Computed values

LAK + Landauer transport gives hcp Ru(0001) / 3.5 H atoms nm⁻² / hcp Ru(0001) (bottom layer named first, in-plane close-packed directions parallel) (remark: the same calculation in r2SCAN missed its lab check on sharp joins of pure metals; an idealized interface) a specific resistance of 0.0364 fΩ m², a mean electron reflection probability of 5.81 % and a Landauer conductance per area of 1.596 ×10¹⁵ S/m².

PBEsol + Landauer transport gives the fcc Al(111)/N-terminated NaCl-type TaN(111) (7 atomic layers)/fcc Al(111) stack (stack listed bottom to top, 16:13:16 surface unit cells, maximum strain 0.5%, twist between close-packed rows of successive crystals 14° then 14°, leads aligned) (remark: the same calculation in r2SCAN missed its lab check on sharp joins of pure metals; an idealized interface; a form of nearly equal energy has another resistance; a layer is distorted or partly rebuilt; this functional has a lower form) a specific resistance of 8.51 fΩ m² and a Landauer conductance per area of 0.1089 ×10¹⁵ S/m².